Simulation summary

suredaite (PbSnS3), electrons / r2SCAN+SOC (remark: The undoped crystal's own electrons and holes change the coefficient by 10 μV/K or more up to 10¹⁸ per cm³ at 900 K, and the second set's often at heavier doping and lower temperature too. Those values hang on the gap, and on giving electrons and holes the same relaxation time. r2SCAN usually makes a gap too narrow. HSE06 gives these bands a gap of 1.56 eV) / highest power factor over relaxation time (300 K) 19 ×10¹⁰ W/(m K² s) / highest power factor over relaxation time (600 K) 42 ×10¹⁰ W/(m K² s) / highest power factor over relaxation time (900 K) 55 ×10¹⁰ W/(m K² s)
KCuO in #139, electrons / r2SCAN+SOC / highest power factor over relaxation time (300 K) 10 ×10¹⁰ W/(m K² s) / highest power factor over relaxation time (600 K) 23 ×10¹⁰ W/(m K² s) / highest power factor over relaxation time (900 K) 33 ×10¹⁰ W/(m K² s)
hexagonal calcium dihydride, holes / r2SCAN+SOC / highest power factor over relaxation time (300 K) 4.5 ×10¹⁰ W/(m K² s) / highest power factor over relaxation time (600 K) 11 ×10¹⁰ W/(m K² s) / highest power factor over relaxation time (900 K) 19 ×10¹⁰ W/(m K² s)
AcOBr in P4/nmm, holes / HSE06+SOC / highest power factor over relaxation time (with a coefficient of at least 100 microvolt per K, 300 K) 7.6 ×10¹⁰ W/(m K² s)
CdZnSi2As4 in #82, electrons / HSE06+SOC / highest power factor over relaxation time (with a coefficient of at least 100 microvolt per K, 300 K) 7.5 ×10¹⁰ W/(m K² s) / highest power factor over relaxation time (with a coefficient of at least 100 microvolt per K, 600 K) 52 ×10¹⁰ W/(m K² s)
BaSn2O3 in #15, electrons / HSE06+SOC / highest power factor over relaxation time (300 K) 15 ×10¹⁰ W/(m K² s) / highest power factor over relaxation time (600 K) 28 ×10¹⁰ W/(m K² s) / highest power factor over relaxation time (900 K) 39 ×10¹⁰ W/(m K² s)
NbIrS4 in #31, holes / r2SCAN+SOC (remark: The undoped crystal's own electrons and holes change the coefficient by 10 μV/K or more up to 10¹⁸ per cm³ at 300 K, up to 10²⁰ at 600 K and up to 10²⁰ at 900 K, and the second set's often at heavier doping and lower temperature too. Those values, of which some even have their sign reversed, hang on the gap, and on giving electrons and holes the same relaxation time. r2SCAN usually makes a gap too narrow. HSE06 gives these bands a gap of 0.85 eV) / highest power factor over relaxation time (300 K) 7.5 ×10¹⁰ W/(m K² s) / highest power factor over relaxation time (600 K) 9.9 ×10¹⁰ W/(m K² s) / highest power factor over relaxation time (900 K) 13 ×10¹⁰ W/(m K² s)
Ag2GeSiTe4 in Fmm2, electrons / r2SCAN+SOC (remark: The undoped crystal's own electrons and holes change the coefficient by 10 μV/K or more up to 10¹⁸ per cm³ at 300 K, up to 10¹⁹ at 600 K and up to 10¹⁹ at 900 K, and the second set's often at heavier doping and lower temperature too. Those values hang on the gap, and on giving electrons and holes the same relaxation time. r2SCAN usually makes a gap too narrow. HSE06 gives these bands a gap of 0.41 eV) / highest power factor over relaxation time (with a coefficient of at least 100 microvolt per K, 300 K) 2.1 ×10¹⁰ W/(m K² s) / highest power factor over relaxation time (with a coefficient of at least 100 microvolt per K, 600 K) 48 ×10¹⁰ W/(m K² s)
AuSbF6 in #225, holes / HSE06+SOC / highest power factor over relaxation time (300 K) 27 ×10¹⁰ W/(m K² s) / highest power factor over relaxation time (600 K) 30 ×10¹⁰ W/(m K² s) / highest power factor over relaxation time (900 K) 28 ×10¹⁰ W/(m K² s)
Ca4BiNTe in #63, electrons / r2SCAN+SOC (remark: The undoped crystal's own electrons and holes change the coefficient by 10 μV/K or more up to 10¹⁸ per cm³ at 900 K, and the second set's often at heavier doping and lower temperature too. Those values hang on the gap, and on giving electrons and holes the same relaxation time. r2SCAN usually makes a gap too narrow. HSE06 gives these bands a gap of 0.87 eV) / highest power factor over relaxation time (300 K) 2.9 ×10¹⁰ W/(m K² s) / highest power factor over relaxation time (600 K) 8.0 ×10¹⁰ W/(m K² s) / highest power factor over relaxation time (900 K) 15 ×10¹⁰ W/(m K² s)
vacancy-ordered double perovskite cesium hexabromoplatinate(IV) in #225, holes / r2SCAN+SOC (remark: The undoped crystal's own electrons and holes change the coefficient by 10 μV/K or more up to 10¹⁸ per cm³ at 900 K, and the second set's often at heavier doping and lower temperature too. Those values hang on the gap, and on giving electrons and holes the same relaxation time. r2SCAN usually makes a gap too narrow. HSE06 gives these bands a gap of 2.20 eV) / highest power factor over relaxation time (300 K) 22 ×10¹⁰ W/(m K² s) / highest power factor over relaxation time (600 K) 33 ×10¹⁰ W/(m K² s) / highest power factor over relaxation time (900 K) 36 ×10¹⁰ W/(m K² s)
LaBiO3 in #62, holes / r2SCAN+SOC / highest power factor over relaxation time (300 K) 4.9 ×10¹⁰ W/(m K² s) / highest power factor over relaxation time (600 K) 13 ×10¹⁰ W/(m K² s) / highest power factor over relaxation time (900 K) 21 ×10¹⁰ W/(m K² s)